Simulation summary

MoSSe/BP bilayer (MoSSe as Se-Mo-S from the bottom, BP uppermost) in AbA Ca stacking, registry given bottom first, anions in caps, strained to a shared lattice constant a | optB86b-vdW (remark: not checked against measurements; sensitive to the choice of valence shells) | energy relative to AbA Bc stacking: 38.18 meV per unit cell | vdW gap d_vdW (atomic plane to atomic plane): 3.504 angstrom